Simulation summary

Pb at the Sn position (Pb_Sn) in wurtzstannite copper zinc tin sulphide (1-in-4 replacement) was studied in AM05 (remark: doubtful: it includes the strain energy of another functional's geometry), where its ΔE_sub equals 0.9 eV.